| Compound | Space group | Theory | Remark | Conduction-band effective mass [mₑ] |
|---|---|---|---|---|
| TlCd2BO3BrCl | R3, no. 146 | DFT-r2SCAN | - | 0.76 |
| Bi2S2Se | R-3m, no. 166 | r²SCAN+D3(BJ) | - | 0.20 |
| InBN2 | I-42d, no. 122 | MS1 | - | 0.31 |
| WMo3S8 | P-6m2, no. 187 | r²SCAN+D3(BJ) | doubtful | 0.64 |
| Na5CuSb2 | R-3m, no. 166 | DFT-PBEsol | - | 0.41 |
| CsRb2TlCl4 | I4/mmm | TASK | - | 0.82 |
| CaMgIn4O8 | Pm | r²SCAN+D4 | - | 0.29 |
| NaKSeO4 | I-4, no. 82 | TASK | - | 1.04 |
| Fr3TeS | P-6 | r²SCAN+rVV10 | - | 0.26 |
| LiHgBr3 | C2/m, no. 12 | mTASK | - | 0.70 |
| In3Ga2P2Sb3 | C2, no. 5 | HISS | - | 0.07 |
| BiGaS3 | P2_1/m, no. 11 | mTASK | - | 0.52 |